Simulation summary

gas-phase ion-pair formation e⁻ + ZnMe(OMe) → Zn(OMe)⁻ + CH3⁺ + e⁻ / CCSD(T)//ωB97X-D3(BJ) (remark: not checked against measurements) / thermochemical threshold at 0 K 11.42 eV